WVN<sub>2</sub> (space group R-3m), fixed TiWN<sub>2</sub> cell by LAK -> net spin moment 0.41 μB/atom